Computed values

With GGA-PBE, we obtain for O substituting for C in C in Fd-3m (1 in 32) a unit-cell parameter a of 3.599 Å, an average nearest-neighbor distance at the 4-coordinate dopant site of 1.746 Å and a per-atom volume change ΔV/V_0 of 2.370 %.

With HSE06+D3(BJ), we obtain for the Ga₃AsSb₂(010) surface in No. 44 (d_slab = 19.0 Å) a CBM depth below vacuum of 3.94 eV.